Simulation summary

With DFT-HSE06, we obtain for a nickel-for-hafnium substitution (Ni<sub>Hf</sub>) in monoclinic HfO<sub>2</sub> (space group P2<sub>1</sub>/c) (charge +1, spin 1/2, about C1 symmetry, nucleus: Hf with 7 O at 2.04 to 2.37 Å, 2.37 Å from the atom with the most spin) (remark: hardly checked against measurements for such a metal; a lower, rearranged state exists; the ground state is unsure; the isotropic part lacks core polarization) an isotropic ¹⁷⁷Hf hyperfine coupling a of -10.9 MHz and an axial ¹⁷⁷Hf hyperfine coupling b (A∥ = a + 2b) of -0.49 MHz.
Calculations on a platinum interstitial (Pt<sub>i</sub>) in Si-I (charge +1, spin 1/2, about C2h symmetry, nucleus: Si with 4 Si at 2.35 to 2.37 Å, 3.75 Å from the atom with the most spin, mean of 4 alike) with DFT-HSE06 (remark: probably depends on the cell's size) yield a net spin on the atom (in its Voronoi cell) of 0.011 electrons, a net s spin on the atom (in its PAW sphere) of 0.001 electrons and a net p spin on the atom (in its PAW sphere) of 0.005 electrons.
With ωB97X-D3(BJ), we obtain for gaseous CuCl(C2H4)⁺ (doublet, cation of: chloro(ethylene)copper) a Hirshfeld charge on the Cu atom of 0.63 e, a Hirshfeld charge on the Cl atom of 0.07 e, a Hirshfeld charge on the ethylene ligand of 0.29 e, a Hirshfeld spin population on the Cu atom of 0.34, a Hirshfeld spin population on the Cl atom of 0.65 and a Hirshfeld spin population on the ethylene ligand of 0.01.
Calculations on a silver interstitial (Ag<sub>i</sub>) in quartz (O<sub>2</sub>Si) (space group P3<sub>2</sub>21) (net spin 1 μB at charge 0 and 0 μB at charge -1, in a metastable form at charge -1) with DD-r²SCAN (remark: one charge is never the lowest (negative U); such values missed their lab check) yield a relaxation energy (charge 0, from the geometry of charge -1) of 1.46 eV, a Huang Rhys factor (charge 0, from the geometry of charge -1) of 38, an effective phonon energy (charge 0, along the 0/-1 configuration coordinate) of 32 meV, a relaxation energy (charge -1, from the geometry of charge 0) of 1.51 eV, a Huang Rhys factor (charge -1, from the geometry of charge 0) of 36 and an effective phonon energy (charge -1, along the 0/-1 configuration coordinate) of 36 meV.